crystal	symmetry	case	method	remark	result
orthorhombic B2CrV	#38	tungsten incorporated on the vanadium sublattice (W_V), on 1 of 7 sublattice sites	r²SCAN	-	unit cell dimension a 2.938 Å; unit-cell parameter b 2.985 Å; lattice constant c 7.932 Å; average distance from the dopant site to its 7 nearest neighbors 2.260 Å; change in cell volume per atom 1.417 %
trigonal CrN3TiW	#156	nickel incorporated on the chromium sublattice (Ni_Cr), on 1 of 4 sublattice sites	LDA	doubtful: it includes the strain energy of another functional's geometry	energy of substitution 3.34 eV
triclinic AsH2K2P	#1	-	PBEsol	doubtful: the cell and its end members may not have kept one structure	mixing enthalpy with respect to P1 KPH and P1 KAsH 7.931 meV/atom
BaEu3H4Cl4	I4mm	-	LDA+U	-	theoretical band-gap energy 1.56 eV